H-adsorbed Si(111) (θ = 1.3 H/nm², clean starting surface: 2×2 with adatoms and rest atoms), removal of one surface atom as SiH(g), 1.53 nm² cell / RPBE//r²SCAN+rVV10 (remark: not checked against measurements; an upper bound) / energy of removal at the most favourable site found, using surface ligands where any are needed: 5.55 eV
H-covered Al(111) at a coverage of 14.5 H atoms/nm², starting from the clean surface, removal of one surface atom as AlH(g), 0.83 nm² cell / RPBE//r²SCAN+rVV10 (remark: not checked against measurements; a rebuilt layer, which a real surface needn't reach; an upper bound) / energy of removal at the most favourable site found, using surface ligands where any are needed: 2.86 eV